Calculated properties

Mg3Pt2PdGa3 (space group P-62m, #189) by PET-MAD-S 1.6 (machine-learned potential) (remark: without LO-TO splitting) => highest zone-center phonon frequency 250 cm⁻¹
Al4NSb3 (space group I-42m), +4.5% uniaxial strain along [110] by r²SCAN (remark: without LO-TO splitting) => highest zone-center phonon frequency 547 cm⁻¹